Calculated properties

Compound; Symmetry; Case; Method; Remark; Result
gas-phase ligand-exchange reaction TiH₂F₂ + BH₃ → TiH₃F + BH₂F; -; -; collision-limit rate theory on PW6B95-D3(BJ)//ωB97X-D3(BJ); "not checked against measurements; no saddle was found, and the real rate may be far lower; the pair may be trapped as a complex"; "log10 of an upper bound on the rate constant in cm³ molecule⁻¹ s⁻¹ (100 °C, high-pressure limit) -20.0; log10 of an upper bound on the rate constant in cm³ molecule⁻¹ s⁻¹ (200 °C, high-pressure limit) -17.6; log10 of an upper bound on the rate constant in cm³ molecule⁻¹ s⁻¹ (300 °C, high-pressure limit) -16.1; log10 of an upper bound on the rate constant in cm³ molecule⁻¹ s⁻¹ (400 °C, high-pressure limit) -15.0"
monoclinic HfO2; P21/c; Nb on Hf's site next to Zr on Hf's site, charge +1; r2SCAN meta-GGA; -; "Bader charge of Hf (one atom 4.4 Å from the defect's centre) 2.65 e; Bader charge of Hf (one atom 4.6 Å from the defect's centre) 2.66 e"
a-In–Ga–Zn–O with cation ratio In:Ga:Zn = 2:3:1; -; "In atom (bonded to 7 O; to 6 O without the defect; 3.33 Å from the defect) at an O vacancy with one H 6.0 Å away (charge -1; as H on metal; the missing O was bonded to 1 In and 2 Ga; the metals nearest to the vacant site are In at 2.0 Å, Zn at 2.3 Å, Ga at 2.5 Å, Ga at 3.0 Å and In at 3.1 Å)"; LAK on r²SCAN geometries; "such values missed their lab check, which had only other elements; a learned potential made the glass; it may ionize in a larger cell; metals trap two of the electrons, and in HSE06 such forms are almost never as stable as charge +1"; quadrupole coupling C_Q of ¹¹⁵In 200 MHz
Rh(C2H4)2Cp adsorbed on Rh(100); -; -; detailed balance with unit sticking on rev-vdW-DF2; "this method missed its lab check on binding energies; an adsorbate's ring lies on the surface, and has nearly left its metal; some starts fell apart, so it may be short-lived"; "log10 of the desorption rate constant in s⁻¹ (200 °C) -19.1; log10 of the desorption rate constant in s⁻¹ (300 °C) -12.6; log10 of the desorption rate constant in s⁻¹ (400 °C) -8.1"
wurtzite ZnO; -; Ag–N complex (Ag(Zn)–N(O)), charge 0, spin 1, about C1 symmetry, nucleus: Ag with 1 N at 2.02 Å and 3 O at 2.15 to 2.25 Å, part of the defect, 2.02 Å from the atom with the most spin; DD-PBE0 on HSE06 geometries; "transition-metal guests' couplings missed their lab check; the ground state is unsure; rough, as it's sensitive to the k-mesh; the orbital term is left out, and may be large"; axial ¹⁰⁷Ag hyperfine coupling b (A∥ = a + 2b) -18.2 MHz
Ni; Fm-3m; free-standing (111) slab, 1.8 nm thick,, 9 atomic layers thick, [10-1] transport direction, T = 300 K; r²SCAN on rescaled PBEsol geometries; not checked against measurements; "ballistic conductance per width (Fermi level shifted by -0.2 eV) 33.5 G₀/nm; ballistic conductance per width (Fermi level shifted by -0.1 eV) 34.3 G₀/nm; ballistic conductance per width (Fermi level shifted by +0.1 eV) 36.1 G₀/nm; ballistic conductance per width (Fermi level shifted by +0.2 eV) 35.8 G₀/nm"
Ru; P6₃/mmc; ordered substitutional alloy with Ta occupying 1/16 of the Ru sites, electrically neutral P-6m2 cell of Ru₁₅Ta, tensile test along [0001], fully relaxed apart from the imposed strain; r2SCAN meta-GGA; run without spin, though a magnetic state lies lower at the highest stress; "transverse strain (perpendicular to the load and to [2-1-10], at 1% tensile strain) -0.2 %; transverse strain (perpendicular to the load and to [2-1-10], at 2.5% tensile strain) -0.6 %; transverse strain (perpendicular to the load and to [2-1-10], at 5% tensile strain) -1.0 %; transverse strain (perpendicular to the load and to [2-1-10], at 7.5% tensile strain) -1.4 %; transverse strain (perpendicular to the load and to [2-1-10], at 8.8% tensile strain) -1.6 %; transverse strain (perpendicular to the load and to [2-1-10], at 10% tensile strain) -1.8 %"
H-terminated GaN(0001); -; "reaction N2H4(g) + H* → N2H3* + H2(g) (exchange with a surface group; the molecule's H atom bonds to the surface group's H atom, and the rest of the molecule stays on the surface) at a surface Ga atom, H on 3 of every 4 surface atoms, 1.05 nm² slab cell"; rev-vdW-DF2//r²SCAN+rVV10; not checked against measurements; "activation barrier (from an intermediate) 1.61 eV; transition-state energy (relative to the separated reactants) -0.46 eV; reverse barrier (from an intermediate) 1.12 eV"
a free-standing (010) film of 10 cation layers cut from θ (C2/m) Al2O3; -; indexed on a 11.8 × 2.9 × 5.6 Å cell, bare; r²SCAN+rVV10; not checked against measurements; spacing between cation layers 1 and 2 (counted from the surface, mean of both faces) 1.654 Å
orthorhombic (Pca2_1) ZrO₂(001) ferroelectric capacitor with Mo(110) electrodes at zero bias; -; 8 cation planes thick, bcc Mo strained to fit the film, abrupt single-domain model, polarization counted from cubic fluorite, with 1/2 O added for each outermost cation at its top interface, polarized away from the top interface; PBEsol on r²SCAN+rVV10 geometries; "not checked against measurements; includes any change in the interface's reconstruction"; energy change from the stoichiometric interface (relative to O2 at 0 K, uncorrected) -3.95 eV per O added
a-Ga-Zn-O (cation ratio Ga:Zn = 2:1); -; "O atom (bonded to 3 Ga; 3.37 Å from the defect) at interstitial H (charge -1; as a hydroxyl; nearest metals Ga at 2.4 Å, Zn at 2.7 Å, Ga at 2.7 Å, Ga at 3.0 Å and Zn at 3.1 Å)"; r2SCAN meta-GGA; "not checked against measurements; a learned potential made the glass; metals trap two of the electrons; without the cell's charged background, about 0.2 eV higher per unit of positive charge; with the core hole its sign may differ"; "initial-state O 1s binding-energy shift (relative to its element's mean in the defect-free film) 0.59 eV; initial-state O 1s binding-energy shift (relative to the same atom without the defect) -0.03 eV"
the reaction Ir(MeCp)(chd)* → Ir(cyclo[CH2CHCHCHCHCH])(MeCp)* + H* on Ir(211) precovered with 5.5 H per nm²; -; 1.82 nm² cell, chd: 1,3-cyclohexadiene; harmonic transition-state theory on RPBE//rev-vdW-DF2; "an adsorbate's ring lies on the surface, and has nearly left its metal; may be too fast, as any rise to the separated fragments isn't counted"; "log10 of the forward rate constant in s⁻¹ (200 °C) 7.0; log10 of the forward rate constant in s⁻¹ (300 °C) 8.1; log10 of the forward rate constant in s⁻¹ (400 °C) 8.8"
gaseous ZnEt(SiMe3); -; name: ethyl(trimethylsilyl)zinc; binary-encounter-Bethe (BEB) theory on G0W0 levels//ωB97X-D3(BJ); not checked against measurements; electron energy at the peak of the ionization cross section 70 eV
amorphous La2O3; -; reaction La-O + CH3OH → La-OCH3 + H-O of one molecule with one La-O bond, at one 2.48 Å bond picked as typical, with the attacked La bonded to 7 O, and the leaving O to 4 La at angles of 93°, 98° and 103° to the bond; r²SCAN+rVV10; "this method missed its lab check on reaction energies; a learned potential made the glass; other bonds change too; the search is unsure in glasses with a metal; the molecule falls apart with no barrier; the attacked bond doesn't fully break"; reaction energy (from the free gas and the empty glass, negative if favourable) 0.19 eV
subsurface interstitial S under the Si-terminated NbSi2(10-12) surface; -; 1.0 S atoms/nm², most stable site up to 2.15 Å deep; rev-vdW-DF2; "a host atom moved far off its site; metastable, as a structure with a displaced host atom lies over 1 eV lower"; "height of S above the clean surface's top atoms -2.28 Å; distance from S to the nearest Si 2.24 Å; distance from S to the nearest Nb 2.30 Å; Bader charge of S -1.35 e"
HfO₂ on (001)-oriented Si; -; "Si atom (bonded to 4 Si at 2.41 to 2.54 Å; 0.8 Å from the defect's centre; 4.0 Å into the Si from the interface) at a Si vacancy (charge -1; spin moment 1 μB; 4.6 Å into the Si from the interface) in a stack"; HSE06 ΔSCF; "atoms' shifts narrowly missed their lab check; one small model of the interface; the mean of any spin-split line; atoms move off their sites; the frozen core made Si's shifts 12% too large in test molecules"; core-level Si 2p binding-energy shift (relative to the mean line inside the Si without the defect) 0.30 eV
zinc-blende SiGe; F-43m; Se atom occupying a Si lattice site, an ordered alloy, charge +1, spin 1/2, about Td symmetry, nucleus: Si with 4 Ge at 2.40 Å, 5.92 Å from the atom with the most spin, mean of 12 alike; PBEsol on HSE06 geometries; the isotropic part lacks core polarization; "isotropic ²⁹Si hyperfine coupling a -13.7 MHz; axial ²⁹Si hyperfine coupling b (A∥ = a + 2b) -0.62 MHz"
single Si atom adsorbed on the (110) surface (Mo/Si termination) of C11b-structured MoSi₂; -; without surface reconstruction; r²SCAN + transition-state theory with r²SCAN vibrations; "this method missed its lab check on pure metals' adatoms; this ideal face wouldn't be stable in equilibrium"; log10 of the defect's own diffusion coefficient in cm²/s at 300 °C (along [-110]) -9.1
a-In–Ga–Zn–O with cation ratio In:Ga:Zn = 2:1:1; -; "H atom (neighbours Zn at 1.84 Å (which has 4 O), Ga at 1.86 Å (4 O), In at 1.97 Å (5 O); nearest O at 2.46 and 2.58 Å) at an O vacancy holding one H (charge +1; as H on metal; the missing O was bonded to 1 In, 2 Ga and 1 Zn; nearest metals Ga at 1.8 Å, Zn at 1.8 Å, In at 2.2 Å, Ga at 2.9 Å and In at 3.7 Å)"; r2SCAN meta-GGA; "such values missed their lab check, which had only other elements; a learned potential made the glass"; "quadrupole coupling C_Q of ²H -0.033 MHz; field-gradient asymmetry η 0.64"
Br transfer from adsorbed SiH₂Br₂ to the Si/Ti-terminated C54-TiSi₂(131) surface (unit cell with a < b < c) to give SiH₂Br* and Br*; -; -; RPBE//rev-vdW-DF2; it probably has a faster way to split; energy of the transition state relative to the gas-phase reactant -0.71 eV
bare monoclinic ZrO2(001); -; ordered monolayer of the phosphonic acid C4H11O3P (R-PO(OH)2 → RPO3H* + H*, R = butyl, H* on a surface anion); r²SCAN+rVV10 on rev-vdW-DF2 geometries; "not checked against measurements; the surface may rebuild to a lower form; a small difference, which magnifies errors; at one density or more, protons moved, so the layer isn't quite the equation's product; at one density or more, includes a rearrangement of the surface"; reaction energy per added molecule (on going from 2.48 to 3.73 per nm², negative if favourable) -2.9 eV
Ru at the Σ9 (114)[1-10] symmetric tilt grain boundary in fcc Cu; -; 0.92 solute atoms per nm²; DFT (PBEsol); "the same calculation in r2SCAN missed its lab check; a lower structure may exist"; segregation energy from its most stable site in bulk Cu (negative if bound) (most stable site) -0.22 eV
AlN(0001) slab with three F adatoms per four first-layer Al atoms; -; "surface Al atom (bonded to F and 3 N; 1.8 Å below the adsorbate-free surface's top heavy atom; Al-F 1.66 Å, Al-N 1.88 to 1.91 Å) beside intact adsorbed Hf(NMe2)4, adsorbed at a surface density of 1.00 × 10¹⁴ per cm²"; r²SCAN ΔSCF on r²SCAN+rVV10 geometries; "its lab check passed, but had no case like this; the slab has an unscreened polarization field; partly dissociated, with a bond stretched by over 18%; the slab's own field lowers the top's lines by roughly 0.55 eV against the substrate's; a bond of the surface opens"; "core-level Al 2p3/2 binding-energy shift (relative to the substrate's own line) -0.39 eV; initial-state part of the Al 2p3/2 shift (relative to the substrate's own line) -0.74 eV"
interphase-boundary diffusion of O along coincidence-matched Ir(111)/Ta-terminated WC-prototype TaN(0001); -; near-coincidence 16:13 cell, rotated through 13.9°, TaN layer under 2.7% and 2.7% in-plane strain; r2SCAN meta-GGA; "this method missed its lab check; an idealized interface"; segregation energy from its most stable site in bulk Ir (negative if bound) -4.53 eV